Computed values

1. HfSeS [R3m], temperature: 300: Boltzmann equation in r2SCAN+D4 mean lattice thermal conductivity at 300 K by the Boltzmann equation in r2SCAN 10.40 W/(m K)
2. La2SiCl2 [R-3m], temperature: 300: Boltzmann equation in r2SCAN+D4 mean lattice thermal conductivity at 300 K by the Boltzmann equation in r2SCAN 5.46 W/(m K)
3. CaCdF4 [R-3m], temperature: 300: Boltzmann equation in r2SCAN mean lattice thermal conductivity at 300 K by the Boltzmann equation in r2SCAN 3.86 W/(m K)
4. Sr2UN3Cl [P-6m2], temperature: 300: Boltzmann equation in r2SCAN mean lattice thermal conductivity at 300 K by the Boltzmann equation in r2SCAN 5.10 W/(m K), lattice thermal conductivity in r2SCAN at 300 K in the worst direction 2.18 W/(m K), ratio of the lattice thermal conductivity in r2SCAN at 300 K in the best direction to that in the worst 3.0, mean width of the phonons, as a share of their frequency, in r2SCAN at 300 K 1.7 %, share of the lattice thermal conductivity that is tunnelling between modes at 300 K by the Boltzmann equation in r2SCAN 2 %
5. arsenopyrite (FeAsS), temperature: 300, grain: 50: Boltzmann equation in r2SCAN mean lattice thermal conductivity at 300 K by the Boltzmann equation in r2SCAN 30.39 W/(m K), lattice thermal conductivity in r2SCAN at 300 K in grains of 50 nm 11.3 W/(m K)
6. CsNbMoN4 [P63], temperature: 300: Boltzmann equation in r2SCAN mean lattice thermal conductivity at 300 K by the Boltzmann equation in r2SCAN 1.72 W/(m K), lattice thermal conductivity in its worst direction at 300 K by the Boltzmann equation in r2SCAN 1.36 W/(m K), ratio of the best direction's lattice thermal conductivity to the worst's at 300 K by the Boltzmann equation in r2SCAN 1.79
7. KLiCdSe2 [P3m1]: Boltzmann equation in r2SCAN+rVV10 mean lattice thermal conductivity at 300 K by the Boltzmann equation in r2SCAN 2.26 W/(m K), lattice thermal conductivity in its worst direction at 300 K by the Boltzmann equation in r2SCAN 1.51 W/(m K), share of the lattice thermal conductivity that is tunnelling between modes at 300 K by the Boltzmann equation in r2SCAN 3 %, mean width of the phonons, as a share of their frequency, at 300 K by the Boltzmann equation in r2SCAN 2.9 %, ratio of the best direction's lattice thermal conductivity to the worst's at 300 K by the Boltzmann equation in r2SCAN 1.75, lattice thermal conductivity in r2SCAN with dispersion forces at 300 K in grains of 50 nm 1.4 W/(m K)
8. KLaPdO3 [C2/m], temperature: 300: Boltzmann equation in r2SCAN mean lattice thermal conductivity at 300 K by the Boltzmann equation in r2SCAN 3.66 W/(m K)
9. tetragonal LaVO4 [I41/amd], temperature: 300, grain: 20: Boltzmann equation in r2SCAN mean lattice thermal conductivity at 300 K by the Boltzmann equation in r2SCAN 8.10 W/(m K), lattice thermal conductivity in its worst direction at 300 K by the Boltzmann equation in r2SCAN 7.16 W/(m K), ratio of the best direction's lattice thermal conductivity to the worst's at 300 K by the Boltzmann equation in r2SCAN 1.39, mean width of the phonons, as a share of their frequency, at 300 K by the Boltzmann equation in r2SCAN 1.8 %, share of the lattice thermal conductivity that is tunnelling between modes at 300 K by the Boltzmann equation in r2SCAN 4 %, lattice thermal conductivity in r2SCAN at 300 K in grains of 20 nm 3.4 W/(m K)
10. BiAl2Te2 [P-3m1], temperature: 300: Boltzmann equation in r2SCAN+D4 mean lattice thermal conductivity at 300 K by the Boltzmann equation in r2SCAN 4.48 W/(m K)
11. NbBO4 [I41/amd], temperature: 300, grain: 20: Boltzmann equation in r2SCAN mean lattice thermal conductivity at 300 K by the Boltzmann equation in r2SCAN 38.36 W/(m K), lattice thermal conductivity in r2SCAN at 300 K in grains of 20 nm 9.7 W/(m K)
12. DyCl3 [C2/m], temperature: 300: Boltzmann equation in r2SCAN+rVV10 mean lattice thermal conductivity at 300 K by the Boltzmann equation in r2SCAN 0.93 W/(m K), lattice thermal conductivity in its worst direction at 300 K by the Boltzmann equation in r2SCAN 0.47 W/(m K), ratio of the lattice thermal conductivity in r2SCAN with dispersion forces at 300 K in the best direction to that in the worst 2.5, mean width of the phonons, as a share of their frequency, in r2SCAN with dispersion forces at 300 K 4.6 %, share of the lattice thermal conductivity that is tunnelling between modes at 300 K by the Boltzmann equation in r2SCAN 13 %